DFT results

| Crystal | Space group | System | Functional | Remark | Magnetization M [μ_B/atom] |
|---|---|---|---|---|---|
| tetragonal ZrTa2Fe3 | P4/mmm, #123 | - | mTASK | - | 0.57 |
| CrAg8 | I4/mmm | (001) surface, 8.1 Å film | DFT (r2SCAN) | - | 0.53 |
| tetragonal MnCo5Zn2 (100) surface | I4/mmm, #139 | film 8.0 angstroms in thickness | DFT (PBEsol) | - | 1.23 |
| tetragonal CoPd2 (001) surface | I4/mmm, #139 | film 11.1 angstroms in thickness | SOGGA | - | 0.90 |
| tetragonal PdNiCu | I4mm, #107 | - | hybrid DFT (HSE06) | doubtful: the cells may be in different spin or electronic states, so their differences needn't come from the stated change | 0.45 |
| rhombohedral Tl2MnGeCl6 (10-10) surface | R-3, #148 | film 8.3 angstroms in thickness | DFT-LDA | not the ground state | 0.50 |
| orthorhombic BaSrLa2V2O8 | Amm2, #38 | - | hybrid DFT (HSE06) | - | 0.29 |
| Na2Li2IrO4 | C2/m | - | r2SCAN+rVV10 | - | 0.11 |